Formula & Symmetry & System & Functional & Remark & Result \\
\hline
trigonal calcium nitride fluoride & P$\bar{3}$m1 & - & LDA & doubtful & harmonic mean of the directional hole effective masses 4.393 m_0 \\
rhombohedral InGa$_2$AlO$_6$ (indium gallium aluminum oxide) & R3 & -0.5% uniaxial deformation along [1$\bar{1}$00] & GGA-PBEsol & - & electron effective mass m* 0.24 m_0 \\
trigonal BiLuO$_3$ (bismuth lutetium oxide) & P3m1 & - & GGA-PBE & without LO-TO splitting & maximum zone-center phonon frequency (no LO-TO splitting) 458 1/cm \\
AlAsS2Se2 & P-4 & +2% uniaxial strain along [110], other dimensions held & PBE+D3(BJ) & - & average nearest-neighbor distance 2.293 Å; minimum first-shell coordination distance d$_{min}$ of Al 2.282 Å; longest Al bond length in the first coordination shell 2.422 Å \\